First-principles data

compound  symmetry  system  method  remark  result
bare Ge(001)-(2×1) surface, biaxial strain −1.5%  -  reaction SiHCl3(g) → SiHCl2* + Cl* (dissociative adsorption; the two halves go to the two atoms of one dimer) at whichever two nearby dimer atoms give the lowest path (bare Ge and bare Ge), surface cell area 2.48 nm²  rev-vdW-DF2//r2SCAN+rVV10  not checked against measurements  adsorption energy prior to reaction, negative for binding -0.35 eV; energy of reaction, from isolated reactants to product -1.34 eV
α-cristobalite SiO2(101) surface with a single-silanol density of 4.9 nm⁻²  -  reaction O-Zr(NMe2)3* + H2O → O-Zr(NMe2)2(OH)* + HNMe2 (co-reactant's ligand exchange; following O-H* + Zr(NMe2)4 → O-Zr(NMe2)3* + HNMe2; the grafted Zr is bonded to one O and one OH of the surface), surface cell area 1.63 nm²  r2SCAN+rVV10  not checked against measurements; includes a rearrangement after desorption; other bonds change too; the starting surface has a lower form  product desorption energy -0.08 eV
Si3N4  P63/m  β-Si3N4-type structure, in biaxial tension in (11-20), equal strains in the plane, free along its normal  r²SCAN  past the peak, where the crystal may have given way; past the first instability in r2SCAN  out-of-plane strain at 21% biaxial strain -17.1 %
aqueous cleavage of the Si-O bond of Si(OH)3-OAs(OH)2 (a cluster model of arsenic-doped oxide) by water (helped by H3PO4)  -  3 additional explicit H₂O, etchant at 1 mol L⁻¹, associative reaction path  ωB97M-V/C-PCM//B3LYP-D4  this method missed its lab check; in ωB97M-V/SMD it lies below a neighboring minimum, so is no barrier from that side  ΔG‡(TS1) vs. separated reactants (Si–O formation, 25 °C) 51.8 kJ/mol
amorphous InGaZnO4 (cooled at 3 K/ps)  -  Ga atom (bonded to 4 O; 3.55 Å from the defect) at interstitial H (charge -1; as a hydroxyl; nearest metals Zn at 2.3 Å, Zn at 2.6 Å, Zn at 2.6 Å, In at 2.7 Å and Zn at 2.9 Å)  HSE06 on r2SCAN geometries  such values missed their lab check; a learned potential made the glass; metals trap two of the electrons, and in HSE06 such forms are almost never as stable as charge +1; includes a lasting rearrangement of the glass  ⁷¹Ga quadrupolar coupling constant C_Q 18.4 MHz
gas-phase dissociative electron attachment e⁻ + RhCp(cod) → RhCp⁻ + cod  -  cod: 1,5-cyclooctadiene  r2SCAN-D4//ωB97X-D3(BJ)  not checked against measurements  thermochemical threshold at 0 K 3.14 eV
the gas-phase reaction Y(OtBu)3 + H2O → Y(OH)(OtBu)2 + tBuOH  -  -  r2SCAN-D4//PBE0-D3(BJ)  not checked against measurements  298 K reaction enthalpy 7.2 kJ/mol
gas-phase reaction InH2Et → InH2 + Et  -  -  a collision-limit estimate on ωB97M-V//PBE0-D3(BJ)  not checked against measurements  upper bound on log10(k∞/s⁻¹) at 200 °C -8.8; upper bound on log10(k∞/s⁻¹) at 300 °C -4.1; upper bound on log10(k∞/s⁻¹) at 400 °C -0.8
Re(0001) with a terrace Cl density of 3.8 per nm²  -  etch step *ReO3 + *Cl → ReO3Cl(g) (the Re is an adatom, and takes Cl from the terrace), surface unit cell of 1.05 nm²  RPBE//r2SCAN+rVV10  not checked against measurements  ΔE_rxn with the product adsorbed in its lowest-energy form found 0.66 eV
amorphous In-Ga-Zn oxide (In:Ga:Zn = 2:2:1)  -  O atom (bonded to 2 In, 1 Ga and 1 Zn; to 1 In, 1 Ga and 1 Zn without the defect; 3.89 Å from the defect) at interstitial H (charge -1; as a hydroxyl; nearest metals Ga at 2.5 Å, In at 2.7 Å, Ga at 3.2 Å, In at 3.2 Å and Ga at 3.5 Å)  r²SCAN  not checked against measurements; a learned potential made the glass; it may ionize in a larger cell; metals trap two of the electrons, and in HSE06 such forms are almost never as stable as charge +1; includes a lasting rearrangement of the glass; without the cell's charged background, about 0.2 eV higher per unit of positive charge; with the core hole its sign may differ  initial-state chemical shift of the O 1s binding energy from its mean in the defect-free film 0.48 eV; initial-state contribution to the O 1s binding energy shift, referenced to the same atom with no defect present 0.09 eV
the gas-phase reaction NbI5 → NbI4 + I  -  -  PBE0-D3(BJ)  not checked against measurements  ΔH_r(T = 298 K) 133.0 kJ/mol; ΔS at 298 K and 1 bar 141 J/(mol K)
CdTe  F-43m  coherent twin boundary with (111) as the twin plane, rotation twin, hole density of 2×10²⁰ /cm³ in the valence band  LDA on r2SCAN geometries  not checked against measurements  fault energy per unit area 7.3 mJ/m²
InAs  -  H in an interstitial position, +1 charge state, 1 × 10²⁰ defects per cm³, excluding phonon scattering by free carriers  PBEsol (partly with r2SCAN force constants) + T-matrix and Boltzmann transport  the same calculation in r2SCAN missed its lab check on dopants that give free carriers; the defect's scattering is probably a little low; the host's gap nearly or wholly closes in this functional; rough, as an atom is too loosely held to be harmonic  average defect scattering rate of 0.5 THz phonons from the force-constant difference alone 0.73 ns⁻¹; average defect scattering rate of 1 THz phonons from the force-constant difference alone 87 ns⁻¹; average defect scattering rate of 1.5 THz phonons from the force-constant difference alone 39 ns⁻¹; average defect scattering rate of 2 THz phonons from the force-constant difference alone 34 ns⁻¹
Mo3Al  Pm-3n  Cl_i diffusion  RPBE on rescaled r2SCAN geometries  not checked against measurements  E_m (3D diffusion, without ZPE) 0.30 eV; ZPE-corrected 3D migration barrier (ZPE from r2SCAN) 0.29 eV
gas-phase oxygen atom transfer reaction RhCl3 + N2O → RhOCl3 + N2  -  -  ωB97M-V//ωB97X-D3(BJ)  -  Eckart transmission coefficient for the highest-energy transition state at 100 °C 1.4; Eckart transmission coefficient for the highest-energy transition state at 200 °C 1.2; Eckart transmission coefficient for the highest-energy transition state at 300 °C 1.2; Eckart transmission coefficient for the highest-energy transition state at 400 °C 1.1
otherwise H-saturated Si(110)  -  reaction SiH3* + H* → SiH2* + H2(g) (elimination from an adsorbed fragment; the group's H leaves with the other site's H) at two bonded surface atoms (Si-SiH3 and Si-H), surface cell area 1.25 nm²  HSE06-D3(BJ)//r2SCAN+rVV10 with a CCSD(T) cluster correction  not checked against measurements; the path's product lies well above the lowest  net reaction energy to the desorbed, separated products 2.84 eV; ΔE(ads. products), pre-desorption reaction energy 2.79 eV; product desorption energy 0.06 eV